Relaxed structures from a DFT study of Si at the Σ7 (111) twist grain boundary in fcc Cu

They can include metastable forms and reference structures, such as a clean host or a free molecule. Learned potentials proposed many of the starting structures, and made any amorphous part.

A periodic cell (Cu272Si), relaxed in r2SCAN with the first 42 atoms held:
273
Lattice="10.0342 5.7932 0 -10.0342 5.7932 0 0.9193 1.8469 27.0566" pbc="T T T"
Cu -2.649 2.04 0.041
Cu -4.966 2.892 0.038
Cu 1.723 2.892 0.038
Cu -0.711 3.716 0.015
Cu 5.978 3.716 0.015
Cu -7.898 6.226 0.034
Cu -1.209 6.226 0.034
Cu 5.481 6.226 0.034
Cu -5.994 7.833 0.041
Cu 0.696 7.833 0.041
Cu -1.621 8.685 0.038
Cu 2.634 9.509 0.015
Cu -0.296 1.278 0.087
Cu -3.052 4.601 0.088
Cu 3.637 4.601 0.088
Cu -5.489 5.315 0.107
Cu 1.201 5.315 0.107
Cu 7.89 5.315 0.107
Cu -3.64 7.071 0.087
Cu 3.049 7.071 0.087
Cu 0.293 10.394 0.088
Cu 1.228 2.668 24.914
Cu -2.705 5.989 24.91
Cu 3.984 5.988 24.91
Cu -4.551 7.746 24.891
Cu 2.138 7.746 24.891
Cu 8.828 7.746 24.891
Cu -2.117 8.461 24.914
Cu 4.572 8.461 24.914
Cu 0.64 11.782 24.91
Cu 3.565 3.552 24.982
Cu -0.69 4.374 24.962
Cu -5.063 5.232 24.956
Cu 1.626 5.232 24.956
Cu -6.964 6.836 24.963
Cu -0.274 6.836 24.963
Cu 6.415 6.836 24.963
Cu 0.22 9.345 24.982
Cu 6.91 9.345 24.982
Cu -4.034 10.167 24.962
Cu 2.655 10.167 24.962
Cu -1.718 11.024 24.956
Cu 2.634 1.785 2.119
Cu 0.251 2.631 2.111
Cu -2.138 3.433 2.11
Cu 4.552 3.434 2.109
Cu -4.52 4.264 2.135
Cu 2.169 4.264 2.135
Cu -6.938 5.096 2.115
Cu -0.249 5.096 2.116
Cu 6.441 5.096 2.116
Cu -9.315 5.941 2.13
Cu -2.625 5.941 2.131
Cu 4.065 5.941 2.131
Cu -5.02 6.749 2.132
Cu 1.669 6.748 2.134
Cu 8.358 6.749 2.134
Cu -0.711 7.578 2.12
Cu 5.979 7.578 2.121
Cu -3.093 8.424 2.112
Cu 3.596 8.423 2.112
Cu 1.207 9.226 2.108
Cu -1.176 10.057 2.135
Cu 1.201 1.513 4.181
Cu -1.186 2.336 4.182
Cu -3.572 3.159 4.187
Cu 3.117 3.16 4.185
Cu -5.966 3.993 4.183
Cu 0.722 3.994 4.184
Cu -1.669 4.817 4.182
Cu 5.02 4.817 4.182
Cu -4.054 5.646 4.191
Cu 2.635 5.646 4.192
Cu 9.324 5.646 4.191
Cu -6.446 6.471 4.183
Cu 0.243 6.47 4.187
Cu 6.932 6.47 4.187
Cu -2.143 7.306 4.185
Cu 4.546 7.306 4.185
Cu -4.53 8.13 4.181
Cu 2.16 8.129 4.182
Cu -0.228 8.952 4.185
Cu -2.621 9.787 4.185
Cu 1.676 10.609 4.178
Cu -0.233 1.23 6.245
Cu 1.678 2.883 6.246
Cu -0.712 3.712 6.247
Cu -3.1 4.537 6.248
Cu 3.589 4.536 6.249
Cu -5.488 5.367 6.249
Cu -7.879 6.193 6.238
Cu -1.189 6.194 6.246
Cu 5.5 6.193 6.247
Cu -3.577 7.024 6.249
Cu 3.112 7.022 6.248
Cu -5.966 7.848 6.247
Cu -1.665 8.676 6.249
Cu 5.022 8.677 6.249
Cu -4.056 9.506 6.248
Cu 2.632 9.505 6.245
Cu 0.245 10.329 6.246
Cu 1.2 5.366 6.251
Cu 7.891 5.366 6.253
Cu 0.724 7.847 6.25
Cu 7.413 7.847 6.251
Cu 0.239 2.608 8.311
Cu -2.148 3.433 8.315
Cu 4.544 3.431 8.314
Cu -4.533 4.257 8.312
Cu 2.154 4.255 8.311
Cu -6.919 5.09 8.305
Cu -0.232 5.091 8.311
Cu 6.46 5.09 8.313
Cu -2.622 5.916 8.306
Cu 4.066 5.913 8.307
Cu -5.009 6.745 8.317
Cu 1.681 6.742 8.316
Cu 8.371 6.745 8.315
Cu -7.401 7.568 8.307
Cu -0.709 7.567 8.314
Cu 5.978 7.569 8.314
Cu -3.102 8.402 8.312
Cu 3.583 8.399 8.31
Cu 1.198 9.224 8.314
Cu -1.187 10.046 8.312
Cu 0.721 11.707 8.297
Cu 1.183 1.505 10.354
Cu -1.197 2.337 10.39
Cu -3.583 3.138 10.388
Cu 3.109 3.154 10.376
Cu 0.72 3.985 10.378
Cu -1.661 4.815 10.366
Cu 5.033 4.813 10.368
Cu -4.054 5.621 10.369
Cu 2.636 5.623 10.369
Cu -6.428 6.463 10.379
Cu 0.261 6.462 10.383
Cu 6.947 6.469 10.384
Cu -2.155 7.299 10.364
Cu 4.531 7.293 10.364
Cu -4.54 8.126 10.389
Cu 2.147 8.127 10.389
Cu -0.24 8.931 10.39
Cu -2.626 9.775 10.38
Cu 4.075 9.764 10.371
Cu 1.684 10.6 10.355
Cu -0.724 11.41 10.361
Si -7.886 6.236 12.301
Cu -3.046 4.492 12.414
Cu 3.646 4.489 12.416
Cu -1.186 6.245 12.391
Cu 5.499 6.243 12.393
Cu -3.627 6.96 12.409
Cu 3.061 6.969 12.41
Cu 9.765 6.952 12.415
Cu 0.316 10.295 12.422
Cu 1.625 2.851 12.466
Cu -0.689 3.727 12.456
Cu -5.482 5.344 12.476
Cu 1.225 5.327 12.467
Cu 7.904 5.334 12.465
Cu -5.995 7.832 12.489
Cu 0.72 7.848 12.482
Cu 7.416 7.843 12.483
Cu -1.711 8.675 12.46
Cu 4.978 8.669 12.46
Cu -4.039 9.509 12.455
Cu 2.659 9.533 12.464
Cu 2.633 2.417 14.626
Cu -1.745 3.255 14.59
Cu 0.686 4.079 14.575
Cu -3.659 4.957 14.64
Cu 3.026 4.959 14.639
Cu -5.487 6.589 14.613
Cu 1.18 6.579 14.592
Cu 7.87 6.581 14.591
Cu -3.077 7.436 14.646
Cu 3.612 7.428 14.648
Cu -0.715 8.188 14.602
Cu 5.976 8.186 14.602
Cu 1.604 9.034 14.601
Cu -5.087 9.05 14.59
Cu -2.66 9.868 14.572
Cu 4.044 9.856 14.585
Cu -0.332 10.745 14.648
Cu 2.115 11.484 14.554
Cu 0.248 1.649 14.666
Cu -1.234 5.679 14.668
Cu 5.456 5.678 14.668
Cu -6.473 5.466 16.649
Cu -0.272 3.001 16.678
Cu 2.115 3.804 16.675
Cu -2.189 4.63 16.695
Cu 4.498 4.631 16.695
Cu 0.227 5.466 16.677
Cu 6.917 5.462 16.674
Cu -4.081 6.305 16.693
Cu 2.604 6.307 16.688
Cu 9.293 6.305 16.691
Cu -8.376 7.11 16.679
Cu -1.69 7.117 16.694
Cu 5 7.118 16.694
Cu -5.995 7.947 16.685
Cu 0.692 7.946 16.682
Cu 7.383 7.945 16.68
Cu -3.617 8.791 16.672
Cu 3.074 8.79 16.673
Cu -1.227 9.592 16.671
Cu 5.465 9.595 16.672
Cu 1.165 10.435 16.663
Cu 1.17 2.707 18.74
Cu 3.555 3.533 18.75
Cu -0.739 4.368 18.747
Cu 5.949 4.367 18.744
Cu -5.042 5.193 18.736
Cu 1.652 5.193 18.745
Cu -6.95 6.844 18.744
Cu -0.261 6.847 18.749
Cu 6.428 6.845 18.747
Cu -4.562 7.679 18.745
Cu 2.126 7.679 18.744
Cu 8.816 7.679 18.745
Cu -2.176 8.504 18.743
Cu 4.512 8.505 18.743
Cu 0.215 9.332 18.739
Cu 2.604 10.162 18.736
Cu -1.692 10.985 18.743
Cu 0.695 11.812 18.745
Cu -3.133 3.533 18.75
Cu -2.651 6.019 18.752
Cu 4.038 6.02 18.751
Cu -1.697 3.262 20.813
Cu 0.698 4.094 20.808
Cu -3.607 4.918 20.813
Cu 3.084 4.917 20.815
Cu -1.218 5.742 20.814
Cu 5.47 5.742 20.813
Cu -5.521 6.576 20.808
Cu 1.167 6.577 20.809
Cu 7.857 6.577 20.809
Cu -3.13 7.402 20.805
Cu 3.558 7.402 20.805
Cu 10.249 7.401 20.805
Cu -7.434 8.228 20.814
Cu -0.743 8.232 20.811
Cu 5.943 8.23 20.814
Cu -5.042 9.054 20.812
Cu 1.648 9.056 20.808
Cu -2.648 9.888 20.808
Cu 4.04 9.889 20.806
Cu -0.26 10.711 20.813
Cu 2.126 11.534 20.809
Cu -0.247 2.997 22.862
Cu 2.135 3.827 22.888
Cu -2.166 4.631 22.885
Cu 4.524 4.63 22.886
Cu 0.217 5.476 22.876
Cu 6.906 5.476 22.877
Cu -4.092 6.306 22.864
Cu 2.597 6.306 22.863
Cu -8.386 7.114 22.867
Cu -1.696 7.116 22.867
Cu 4.991 7.115 22.868
Cu -6.01 7.958 22.881
Cu 0.68 7.959 22.881
Cu 7.368 7.959 22.881
Cu -3.592 8.791 22.861
Cu 3.097 8.792 22.861
Cu -1.21 9.621 22.888
Cu 5.479 9.621 22.887
Cu 1.18 10.424 22.884
Cu 3.561 11.269 22.876
Cu -0.748 12.098 22.863

A periodic cell (Cu272Si), relaxed in r2SCAN with the first 42 atoms held:
273
Lattice="10.0342 5.7932 0 -10.0342 5.7932 0 0.9193 1.8469 27.0566" pbc="T T T"
Cu -2.649 2.04 0.041
Cu -4.966 2.892 0.038
Cu 1.723 2.892 0.038
Cu -0.711 3.716 0.015
Cu 5.978 3.716 0.015
Cu -7.898 6.226 0.034
Cu -1.209 6.226 0.034
Cu 5.481 6.226 0.034
Cu -5.994 7.833 0.041
Cu 0.696 7.833 0.041
Cu -1.621 8.685 0.038
Cu 2.634 9.509 0.015
Cu -0.296 1.278 0.087
Cu -3.052 4.601 0.088
Cu 3.637 4.601 0.088
Cu -5.489 5.315 0.107
Cu 1.201 5.315 0.107
Cu 7.89 5.315 0.107
Cu -3.64 7.071 0.087
Cu 3.049 7.071 0.087
Cu 0.293 10.394 0.088
Cu 1.228 2.668 24.914
Cu -2.705 5.989 24.91
Cu 3.984 5.988 24.91
Cu -4.551 7.746 24.891
Cu 2.138 7.746 24.891
Cu 8.828 7.746 24.891
Cu -2.117 8.461 24.914
Cu 4.572 8.461 24.914
Cu 0.64 11.782 24.91
Cu 3.565 3.552 24.982
Cu -0.69 4.374 24.962
Cu -5.063 5.232 24.956
Cu 1.626 5.232 24.956
Cu -6.964 6.836 24.963
Cu -0.274 6.836 24.963
Cu 6.415 6.836 24.963
Cu 0.22 9.345 24.982
Cu 6.91 9.345 24.982
Cu -4.034 10.167 24.962
Cu 2.655 10.167 24.962
Cu -1.718 11.024 24.956
Cu 2.632 1.784 2.12
Cu 0.25 2.629 2.112
Cu -2.139 3.433 2.11
Cu 4.55 3.432 2.109
Cu -4.522 4.263 2.135
Cu 2.167 4.262 2.135
Cu -6.941 5.095 2.116
Cu -0.251 5.095 2.115
Cu 6.439 5.095 2.116
Cu -9.317 5.94 2.131
Cu -2.627 5.94 2.131
Cu 4.063 5.94 2.13
Cu -5.022 6.747 2.134
Cu 1.667 6.748 2.133
Cu 8.357 6.748 2.134
Cu -0.713 7.577 2.12
Cu 5.977 7.578 2.119
Cu -3.095 8.422 2.112
Cu 3.594 8.423 2.111
Cu 1.205 9.226 2.108
Cu -1.178 10.056 2.136
Cu 1.198 1.511 4.186
Cu -1.189 2.334 4.183
Cu -3.576 3.158 4.185
Cu 3.114 3.157 4.185
Cu -5.97 3.992 4.183
Cu 0.72 3.991 4.184
Cu -1.672 4.815 4.182
Cu 5.017 4.814 4.18
Cu -4.058 5.644 4.192
Cu 2.631 5.644 4.188
Cu 9.321 5.644 4.192
Cu -6.451 6.469 4.187
Cu 0.238 6.469 4.186
Cu 6.928 6.469 4.186
Cu -2.147 7.304 4.185
Cu 4.543 7.305 4.182
Cu -4.534 8.127 4.182
Cu 2.155 8.128 4.18
Cu -0.231 8.95 4.186
Cu -2.625 9.784 4.185
Cu 1.671 10.608 4.181
Cu -0.238 1.227 6.248
Cu 1.673 2.881 6.249
Cu -0.717 3.709 6.248
Cu -3.105 4.535 6.249
Cu 3.583 4.534 6.246
Cu 1.196 5.364 6.249
Cu -7.885 6.191 6.245
Cu -1.195 6.191 6.247
Cu 5.495 6.192 6.243
Cu -3.584 7.02 6.249
Cu 3.107 7.021 6.242
Cu -5.972 7.844 6.25
Cu 0.718 7.844 6.248
Cu -1.672 8.674 6.249
Cu 5.017 8.675 6.247
Cu -4.063 9.503 6.247
Cu 2.626 9.503 6.246
Cu 0.239 10.326 6.249
Cu -5.494 5.364 6.251
Cu 7.885 5.364 6.25
Cu 7.408 7.846 6.25
Cu 0.233 2.604 8.311
Cu -2.153 3.429 8.317
Cu 4.533 3.426 8.313
Cu -4.54 4.252 8.312
Cu 2.149 4.252 8.314
Cu -6.93 5.087 8.31
Cu -0.237 5.085 8.309
Cu 6.453 5.089 8.309
Cu -2.629 5.912 8.308
Cu 4.06 5.911 8.299
Cu -5.017 6.739 8.317
Cu 1.675 6.741 8.312
Cu 8.363 6.743 8.317
Cu -7.409 7.563 8.312
Cu -0.719 7.566 8.311
Cu 5.971 7.565 8.313
Cu -3.113 8.399 8.313
Cu 3.576 8.399 8.307
Cu 1.19 9.22 8.317
Cu -1.197 10.047 8.312
Cu 0.713 11.704 8.307
Cu 1.175 1.497 10.363
Cu -1.204 2.332 10.391
Cu -3.596 3.133 10.386
Cu 3.092 3.132 10.386
Cu 0.712 3.979 10.378
Cu -1.671 4.807 10.367
Cu 5.032 4.795 10.356
Cu -4.06 5.618 10.37
Cu 2.628 5.615 10.364
Cu -6.441 6.465 10.383
Cu 0.234 6.459 10.371
Cu 6.937 6.463 10.386
Cu -2.17 7.296 10.366
Cu 4.522 7.294 10.355
Cu -4.552 8.119 10.392
Cu 2.14 8.127 10.389
Cu -0.251 8.929 10.384
Cu -2.63 9.773 10.379
Cu 4.061 9.789 10.371
Cu 1.674 10.602 10.366
Cu -0.723 11.414 10.368
Si 3.05 6.955 12.341
Cu -3.061 4.476 12.413
Cu 3.637 4.498 12.416
Cu -7.892 6.236 12.39
Cu -1.202 6.239 12.39
Cu 5.465 6.245 12.398
Cu -3.638 6.953 12.415
Cu 9.74 6.956 12.413
Cu 0.285 10.277 12.411
Cu 1.619 2.87 12.46
Cu -0.692 3.734 12.457
Cu -5.487 5.338 12.465
Cu 1.229 5.344 12.47
Cu 7.886 5.337 12.466
Cu 0.726 7.835 12.486
Cu 7.396 7.841 12.482
Cu -5.981 7.852 12.484
Cu -1.72 8.662 12.459
Cu 4.949 8.661 12.463
Cu -4.038 9.516 12.457
Cu 2.643 9.51 12.466
Cu 3.615 7.423 14.547
Cu 0.277 1.639 14.646
Cu 2.636 2.398 14.6
Cu -1.734 3.252 14.59
Cu 0.697 4.071 14.575
Cu -3.644 4.965 14.64
Cu -5.494 6.586 14.593
Cu 1.185 6.581 14.613
Cu 7.884 6.583 14.592
Cu -3.066 7.434 14.646
Cu -0.708 8.191 14.598
Cu 5.99 8.201 14.605
Cu -5.08 9.044 14.592
Cu 1.598 9.063 14.611
Cu -2.642 9.866 14.572
Cu 4.049 9.881 14.58
Cu -0.305 10.756 14.64
Cu 3.044 4.941 14.661
Cu -1.213 5.677 14.666
Cu 5.488 5.668 14.676
Cu 2.129 11.476 14.669
Cu 3.086 8.78 16.646
Cu -0.265 2.996 16.672
Cu 2.125 3.8 16.674
Cu -2.179 4.63 16.692
Cu 4.511 4.63 16.698
Cu -6.452 5.464 16.678
Cu 0.239 5.46 16.68
Cu 6.93 5.463 16.68
Cu -4.076 6.307 16.687
Cu 2.619 6.312 16.679
Cu 9.305 6.307 16.689
Cu -8.37 7.118 16.694
Cu -1.68 7.115 16.692
Cu 4.997 7.119 16.667
Cu -5.989 7.946 16.68
Cu 0.7 7.946 16.683
Cu 7.389 7.944 16.68
Cu -3.606 8.791 16.67
Cu -1.215 9.595 16.668
Cu 5.473 9.597 16.668
Cu 1.166 10.427 16.7
Cu 1.174 2.711 18.743
Cu -3.127 3.533 18.747
Cu 3.562 3.533 18.75
Cu -0.733 4.366 18.745
Cu 5.957 4.366 18.745
Cu -5.029 5.191 18.743
Cu 1.663 5.195 18.743
Cu 4.046 6.021 18.748
Cu -6.943 6.845 18.749
Cu -0.253 6.845 18.749
Cu 6.431 6.846 18.74
Cu -4.556 7.679 18.743
Cu 2.135 7.68 18.741
Cu 8.822 7.679 18.745
Cu -2.169 8.504 18.741
Cu 4.519 8.502 18.732
Cu 0.218 9.327 18.75
Cu 2.614 10.155 18.739
Cu -1.685 10.986 18.745
Cu -2.645 6.019 18.75
Cu 0.7 11.814 18.753
Cu -1.693 3.261 20.811
Cu 0.702 4.096 20.808
Cu -3.601 4.917 20.815
Cu 3.09 4.918 20.815
Cu -1.214 5.742 20.812
Cu 5.476 5.742 20.811
Cu -5.517 6.576 20.808
Cu 1.173 6.577 20.809
Cu 7.86 6.577 20.807
Cu -3.126 7.402 20.805
Cu 3.564 7.402 20.803
Cu 10.253 7.402 20.806
Cu -7.431 8.229 20.814
Cu -0.74 8.229 20.814
Cu 5.948 8.229 20.81
Cu -5.038 9.054 20.811
Cu 1.652 9.055 20.811
Cu -2.644 9.888 20.808
Cu 4.046 9.886 20.806
Cu -0.256 10.711 20.816
Cu 2.131 11.533 20.811
Cu -0.245 2.998 22.862
Cu 2.137 3.828 22.889
Cu -2.163 4.63 22.885
Cu 4.527 4.631 22.885
Cu 0.219 5.476 22.877
Cu 6.908 5.476 22.876
Cu -4.09 6.306 22.863
Cu 2.6 6.306 22.863
Cu -8.384 7.113 22.867
Cu -1.695 7.114 22.868
Cu 4.995 7.114 22.867
Cu -6.008 7.958 22.881
Cu 0.682 7.958 22.882
Cu 7.371 7.958 22.881
Cu -3.59 8.791 22.862
Cu 3.1 8.79 22.861
Cu -1.208 9.621 22.888
Cu 5.481 9.62 22.888
Cu 1.182 10.424 22.887
Cu 3.563 11.268 22.876
Cu -0.746 12.099 22.863

A periodic cell (Cu272Si), relaxed in r2SCAN with the first 42 atoms held:
273
Lattice="10.0342 5.7932 0 -10.0342 5.7932 0 0.9193 1.8469 27.0566" pbc="T T T"
Cu -2.649 2.04 0.041
Cu -4.966 2.892 0.038
Cu 1.723 2.892 0.038
Cu -0.711 3.716 0.015
Cu 5.978 3.716 0.015
Cu -7.898 6.226 0.034
Cu -1.209 6.226 0.034
Cu 5.481 6.226 0.034
Cu -5.994 7.833 0.041
Cu 0.696 7.833 0.041
Cu -1.621 8.685 0.038
Cu 2.634 9.509 0.015
Cu -0.296 1.278 0.087
Cu -3.052 4.601 0.088
Cu 3.637 4.601 0.088
Cu -5.489 5.315 0.107
Cu 1.201 5.315 0.107
Cu 7.89 5.315 0.107
Cu -3.64 7.071 0.087
Cu 3.049 7.071 0.087
Cu 0.293 10.394 0.088
Cu 1.228 2.668 24.914
Cu -2.705 5.989 24.91
Cu 3.984 5.988 24.91
Cu -4.551 7.746 24.891
Cu 2.138 7.746 24.891
Cu 8.828 7.746 24.891
Cu -2.117 8.461 24.914
Cu 4.572 8.461 24.914
Cu 0.64 11.782 24.91
Cu 3.565 3.552 24.982
Cu -0.69 4.374 24.962
Cu -5.063 5.232 24.956
Cu 1.626 5.232 24.956
Cu -6.964 6.836 24.963
Cu -0.274 6.836 24.963
Cu 6.415 6.836 24.963
Cu 0.22 9.345 24.982
Cu 6.91 9.345 24.982
Cu -4.034 10.167 24.962
Cu 2.655 10.167 24.962
Cu -1.718 11.024 24.956
Cu 2.636 1.784 2.12
Cu 0.254 2.629 2.112
Cu -2.135 3.433 2.109
Cu 4.554 3.433 2.109
Cu -4.519 4.263 2.135
Cu 2.171 4.263 2.135
Cu -6.937 5.095 2.116
Cu -0.247 5.096 2.116
Cu 6.443 5.095 2.115
Cu -9.312 5.94 2.131
Cu -2.623 5.94 2.131
Cu 4.067 5.94 2.131
Cu -5.018 6.748 2.133
Cu 1.671 6.748 2.134
Cu 8.36 6.748 2.133
Cu -0.709 7.578 2.12
Cu 5.981 7.577 2.12
Cu -3.091 8.423 2.111
Cu 3.598 8.423 2.112
Cu 1.209 9.226 2.109
Cu -1.173 10.057 2.135
Cu 1.205 1.512 4.184
Cu -1.181 2.334 4.181
Cu -3.568 3.157 4.185
Cu 3.121 3.158 4.184
Cu -5.963 3.992 4.184
Cu 0.727 3.992 4.183
Cu -1.665 4.816 4.181
Cu 5.025 4.815 4.18
Cu -4.051 5.644 4.192
Cu 2.639 5.645 4.19
Cu 9.329 5.645 4.191
Cu -6.443 6.47 4.186
Cu 0.246 6.47 4.186
Cu 6.936 6.468 4.185
Cu -2.14 7.305 4.183
Cu 4.55 7.304 4.184
Cu -4.526 8.128 4.181
Cu 2.163 8.128 4.182
Cu -0.223 8.951 4.186
Cu -2.617 9.785 4.183
Cu 1.68 10.609 4.182
Cu -0.226 1.228 6.247
Cu 1.683 2.882 6.247
Cu -0.707 3.71 6.245
Cu -3.095 4.534 6.246
Cu 3.595 4.535 6.247
Cu 1.207 5.365 6.249
Cu 7.897 5.364 6.249
Cu -7.874 6.192 6.246
Cu -1.184 6.194 6.246
Cu 5.506 6.191 6.245
Cu -3.572 7.021 6.246
Cu 3.118 7.021 6.247
Cu -5.96 7.847 6.248
Cu 7.419 7.844 6.249
Cu -1.661 8.675 6.248
Cu 5.028 8.675 6.248
Cu -4.051 9.504 6.246
Cu 2.637 9.503 6.249
Cu 0.25 10.328 6.25
Cu -5.485 5.364 6.251
Cu 0.729 7.847 6.251
Cu 0.246 2.605 8.308
Cu -2.142 3.428 8.311
Cu 4.549 3.429 8.313
Cu -4.528 4.252 8.309
Cu 2.162 4.252 8.311
Cu -6.919 5.086 8.316
Cu -0.224 5.087 8.307
Cu 6.466 5.086 8.308
Cu -2.616 5.91 8.302
Cu 4.073 5.911 8.304
Cu -5.002 6.741 8.311
Cu 1.688 6.741 8.312
Cu 8.38 6.738 8.313
Cu -7.394 7.565 8.309
Cu -0.702 7.569 8.316
Cu 5.985 7.564 8.31
Cu -3.098 8.398 8.308
Cu 3.592 8.397 8.31
Cu 1.203 9.223 8.322
Cu -1.182 10.044 8.313
Cu 0.729 11.703 8.307
Cu 1.199 1.501 10.355
Cu -1.189 2.331 10.38
Cu -3.579 3.137 10.382
Cu 3.114 3.135 10.384
Cu 0.73 3.979 10.373
Cu -1.65 4.806 10.36
Cu 5.04 4.809 10.362
Cu -4.045 5.616 10.363
Cu 2.644 5.615 10.364
Cu -6.417 6.462 10.374
Cu 0.269 6.461 10.374
Cu 6.961 6.464 10.374
Cu -2.147 7.289 10.353
Cu 4.542 7.293 10.361
Cu -4.53 8.123 10.385
Cu 2.158 8.12 10.385
Cu -0.228 8.938 10.406
Cu -2.616 9.772 10.371
Cu 4.073 9.773 10.374
Cu 1.683 10.599 10.387
Cu -0.696 11.405 10.371
Cu -3.03 4.49 12.411
Cu 3.661 4.487 12.412
Cu 7.911 5.333 12.443
Cu -7.849 6.249 12.378
Cu -1.171 6.234 12.383
Cu 5.521 6.24 12.387
Cu 3.083 6.948 12.406
Cu -3.612 6.952 12.405
Cu 9.771 6.972 12.385
Cu -1.717 8.648 12.435
Cu 2.672 9.503 12.449
Cu 1.64 2.876 12.456
Cu -0.68 3.719 12.453
Cu -5.459 5.331 12.462
Cu 1.232 5.329 12.46
Cu -5.956 7.846 12.48
Cu 0.736 7.832 12.472
Cu 7.417 7.848 12.476
Cu 4.985 8.667 12.457
Cu -4.025 9.513 12.456
Cu 0.304 10.29 12.505
Cu 0.262 1.637 14.641
Cu 2.631 2.398 14.598
Cu -1.747 3.257 14.588
Cu 0.686 4.071 14.569
Cu -3.67 4.957 14.632
Cu 3.026 4.963 14.631
Cu -5.521 6.578 14.589
Cu 1.174 6.577 14.589
Cu 7.89 6.573 14.585
Cu -3.091 7.44 14.646
Cu 3.596 7.448 14.644
Cu -0.724 8.195 14.589
Cu 5.976 8.179 14.598
Cu -5.085 9.052 14.588
Cu 1.58 9.054 14.586
Cu -2.639 9.879 14.565
Cu 4.026 9.873 14.571
Cu -1.241 5.684 14.662
Cu 5.453 5.681 14.663
Si -0.321 10.756 14.697
Cu 2.082 11.471 14.657
Cu -0.278 3.004 16.669
Cu 2.113 3.809 16.662
Cu -2.197 4.635 16.691
Cu 4.493 4.631 16.688
Cu -6.469 5.464 16.669
Cu 0.219 5.463 16.672
Cu 6.898 5.469 16.684
Cu -4.093 6.305 16.684
Cu 2.603 6.308 16.683
Cu 9.295 6.311 16.687
Cu -8.373 7.132 16.7
Cu -1.698 7.119 16.691
Cu 4.993 7.12 16.688
Cu -5.999 7.948 16.676
Cu 0.691 7.932 16.685
Cu 7.378 7.949 16.677
Cu -3.622 8.793 16.67
Cu 3.067 8.796 16.669
Cu -1.228 9.594 16.662
Cu 5.46 9.595 16.663
Cu 1.151 10.426 16.699
Cu 1.162 2.716 18.742
Cu -3.139 3.537 18.747
Cu 3.55 3.535 18.745
Cu -0.747 4.371 18.744
Cu 5.944 4.367 18.745
Cu -5.042 5.192 18.74
Cu 1.646 5.196 18.74
Cu -2.658 6.022 18.75
Cu 4.034 6.021 18.748
Cu -6.953 6.845 18.748
Cu -0.268 6.847 18.748
Cu 6.426 6.849 18.748
Cu -4.569 7.679 18.743
Cu 2.123 7.682 18.745
Cu 8.812 7.682 18.741
Cu -2.181 8.508 18.738
Cu 4.51 8.506 18.739
Cu 2.6 10.162 18.744
Cu -1.695 10.988 18.744
Cu 0.206 9.328 18.751
Cu 0.689 11.816 18.756
Cu -1.7 3.263 20.81
Cu 0.693 4.097 20.807
Cu -3.609 4.919 20.814
Cu 3.081 4.919 20.813
Cu -1.223 5.743 20.812
Cu 5.468 5.743 20.811
Cu -5.524 6.576 20.808
Cu 1.164 6.578 20.808
Cu 7.856 6.578 20.81
Cu -3.133 7.404 20.803
Cu 3.557 7.403 20.805
Cu 10.246 7.404 20.807
Cu -7.438 8.23 20.812
Cu -0.749 8.231 20.815
Cu 5.942 8.232 20.813
Cu -5.045 9.056 20.81
Cu 1.645 9.056 20.813
Cu -2.65 9.89 20.808
Cu 4.039 9.889 20.807
Cu -0.263 10.712 20.821
Cu 2.124 11.535 20.814
Cu -0.249 2.999 22.862
Cu 2.133 3.829 22.887
Cu -2.167 4.632 22.885
Cu 4.523 4.632 22.884
Cu 0.214 5.477 22.876
Cu 6.904 5.477 22.877
Cu -4.093 6.307 22.863
Cu 2.595 6.307 22.863
Cu -8.387 7.115 22.868
Cu -1.699 7.115 22.868
Cu 4.991 7.115 22.867
Cu -6.011 7.959 22.88
Cu 0.677 7.959 22.882
Cu 7.368 7.96 22.881
Cu -3.593 8.792 22.861
Cu 3.096 8.792 22.862
Cu -1.212 9.621 22.89
Cu 5.478 9.622 22.888
Cu 1.179 10.424 22.888
Cu 3.56 11.27 22.876
Cu -0.749 12.1 22.866
